DFT results

Crystal, Space group, System, Theory, Remark, Surface energy [J/m2]
V2WSi6, C222, "(001) surface, 19.1 Å film", optB86b-vdW, doubtful: it includes the strain energy of another functional's geometry, 2.40
MgYAuAg, F-43m, "(110) surface, 9.7 Å film", SevenNet-0 (machine-learned potential), -, 0.76
Hf2PSe, R3m, "(11-20) surface, 7.2 Å film", PBEsol, -, 1.47
Ru4RhPt3, P4mm, "(110) surface, 7.6 Å film", LDA, doubtful: it includes the strain energy of another functional's geometry, 3.29